DFT results

B2GP-PLYP-D3(BJ)//ωB97X-D3(BJ) run on gas-phase ion-pair formation e⁻ + TiCl4(NMe3) → TiCl3(NMe3)⁺ + Cl⁻ + e⁻ (remark: not checked against measurements) finished: 0 K thermochemical limit for the reaction = 6.45 eV
PBE0-D3(BJ)//ωB97X-D3(BJ) run on reactant complex of the gas-phase reaction Al(CH3CH(CH3)O)(CH3)2 + Si(CH3)(OSiH3)3 → Al(CH3)3 + Si(OSiH3)3(OCH(CH3)2), singlet; second reactant: a molecular model of a methyl; surface modeled: a low-k organosilicate (remark: not checked against measurements) finished: H_rel (298 K, separated reactants as zero) = -90.7 kJ mol⁻¹
DFT-r2SCAN run on amorphous oxide with a metal composition of In:Ga:Zn = 1:3:2, O atom (bonded to 2 Ga and 1 Zn; 3.97 Å from the defect) at interstitial H (charge -1; as H on metal; nearest metals Zn at 1.7 Å, Zn at 1.7 Å, Ga at 2.8 Å, Ga at 3.0 Å and Ga at 3.4 Å) (remark: such values missed their lab check; a learned potential made the glass; usually not the lowest form at this charge) finished: ¹⁷O quadrupole coupling constant (C_Q) = 5.15 MHz, EFG asymmetry parameter η = 0.42
r2SCAN ΔSCF on r2SCAN+rVV10 geometries run on Si₀.₅Ge₀.₅(100) with Si–OH and Ge–H on every dimer, alternating sides along the dimer row, surface Si atom (bonded to O, Si and Ge, and to O of the adsorbate; 1.4 Å below the adsorbate-free surface's top heavy atom) beside reacted acetic acid (inserted into a surface Ge-Si bond), surface concentration Γ = 0.82 nm⁻² (remark: one random arrangement of the alloy; other products may be lower) finished: Si 2p3/2 BE (vs. E_vac of the adsorbate-free surface, one-point calibration to experiment) = 105.28 eV, ΔE_B(Si 2p3/2) relative to the substrate line = 1.65 eV, Si 2p3/2 BE shift from the substrate line (initial-state part only) = 0.88 eV, final-state term of ΔE_B(Si 2p3/2) relative to the substrate peak = 0.77 eV
DFT-HSE06 run on an O vacancy near the interface of SiO2 on Si(001) (model 2), 5.2 Å into the amorphous SiO2 from interface 1, at a site bonded to 2 Si, Fermi level at the VBM of Si, against O2 molecules (remark: one site in one model; not checked against measurements) finished: formation energy of the defect with charge q = +2 = 6.94 eV, formation energy of the defect with charge q = +1 = 7.43 eV, formation energy of the defect with charge q = 0 = 5.80 eV
LAK on r2SCAN geometries run on amorphous In-Ga-Zn oxide (In:Ga:Zn = 10:1:1), O atom (bonded to 4 In; 2.71 Å from the defect) at an O vacancy holding one H (charge +1; as H on metal; the missing O was bonded to 4 In; nearest metals In at 2.1 Å, In at 2.2 Å, In at 2.3 Å, In at 2.6 Å and In at 3.5 Å) (remark: such values missed their lab check; a learned potential made the glass) finished: ¹⁷O quadrupole coupling constant (C_Q) = -1.18 MHz
DFT-r2SCAN run on amorphous In-Zn-O with In:Zn = 1:1, O atom (bonded to 4 In at 2.08 to 2.28 Å), quenched structure 3, no defects (remark: such values missed their lab check; a learned potential made the glass) finished: ¹⁷O quadrupole coupling constant (C_Q) = 2.34 MHz, EFG asymmetry parameter η = 0.62
DFT-r2SCAN run on Ba-substituted polar orthorhombic ZrO₂ with Ba on 3.12% of cation sites and 1.56% of the O sites vacant to compensate it, coherently strained (111) film, 0% biaxial, disorder represented by one Zr₃₁BaO₆₃ quasirandom cell, single ferroelectric domain, 1-axis long, 3-axis parallel to the fluorite-referenced polarization (remark: not checked against measurements) finished: piezoelectric constant e33 = -1.44 C/m2, piezoelectric constant e31 = -1.90 C/m2, piezoelectric constant e32 = -2.04 C/m2, piezoelectric constant e15 = -0.32 C/m2, piezoelectric constant e24 = 0.64 C/m2
harmonic transition-state theory on r2SCAN+rVV10//rev-vdW-DF2 run on the reaction cyclo[C(CH2CH3)CH2CH2CHCH]* → EtCpH* + H* on Co/Si-terminated CoSi2(110), EtCpH: 1-ethylcyclopentadiene (remark: the same calculation in rev-vdW-DF2 missed its lab check on barriers) finished: base-10 logarithm of the forward reaction rate constant in s⁻¹ at 200 °C = 8.5, base-10 logarithm of the forward reaction rate constant in s⁻¹ at 300 °C = 9.2, base-10 logarithm of the forward reaction rate constant in s⁻¹ at 400 °C = 9.7, log10 of the reverse reaction rate per site in s⁻¹ at unit coverages and 300 °C = 6.8
scalar-relativistic r2SCAN run on isolated neutral He–O diatomic system, unrestricted formalism, lowest electronic state obtained finished: expectation value of S² at a separation of 2 Å = 2.01, expectation value of S² at a separation of 2.2 Å = 2.01, expectation value of S² at a separation of 2.4 Å = 2.01
r2SCAN on HSE06 geometries run on Si2N2O [Cmc21], C on N's site next to interstitial H, charge -1, spin 1/2, about C1 symmetry, nucleus: Si with 1 O at 1.64 Å, 2 N at 1.73 to 1.74 Å and 1 C at 1.77 Å, 2.21 Å from the atom with the most spin (remark: this charge is never the stable one; the isotropic part lacks core polarization) finished: ²⁹Si isotropic hyperfine coupling constant = -9.78 MHz, silicon-29 dipolar hyperfine coupling constant (A∥ − A_iso)/2 = -2.31 MHz
RPBE//r2SCAN+rVV10 run on H-saturated Si(100)-(2×1) dimer surface, one H per dimer atom, reaction Si-H* + SiMe3Cl → Si-Cl* + SiHMe3 (ligand's swap with surface hydrogen), surface cell area 1.18 nm² (remark: not checked against measurements) finished: E_ads before reaction (negative = bound) = 0.29 eV, net reaction energy including product desorption, from separated reactants to separated products = 0.23 eV, product-complex energy relative to the separated reactants (products adsorbed, not yet desorbed) = 0.45 eV, energy of desorption of the gaseous product = -0.22 eV
r2SCAN + transition-state theory run on V_O defect in amorphous In-Ga-Zn oxide, In/Ga/Zn = 3/1/1, sample #3, 168 atoms (remark: a learned potential made the glass; not checked against measurements) finished: E_a(D) of the defect (q = +2, 100–400 °C) = 1.22 eV, log10 of the pre-exponential factor of the diffusion coefficient in cm²/s, q = +2, from 100 to 400 °C = -2.5
LAK run on Li2Pd3B [P4332], r2SCAN structure finished: ballistic conductance per unit area across the (001) plane = 0.311 ×10¹⁵ S/m², ballistic conductance per unit area across the (110) plane = 0.311 ×10¹⁵ S/m², ballistic conductance per unit area across the (111) plane = 0.314 ×10¹⁵ S/m²
r2SCAN-D4//PBE0-D3(BJ) run on gas-phase reaction Rh(MeCp)(C2H4)2 → Rh(MeCp)(C2H4) + C2H4 (remark: not checked against measurements) finished: enthalpy of bond dissociation at 298 K = 176.6 kJ mol⁻¹
rev-vdW-DF2 run on Co(0001) (clean surface), ordered monolayer of the sulfonic acid C4H10O3S (R-SO3H → RSO3* + ½ H2, R = butyl), Γ = 3.17 molecules nm⁻², 1/cell (remark: not checked against measurements) finished: grafting energy per molecule from the vapour onto the ungrafted surface (favourable when negative) = -1.57 eV, SAM formation energy per area vs the unfunctionalized surface and gas-phase precursor (favorable when negative) = -5.0 eV/nm², bare-substrate work function = 5.23 eV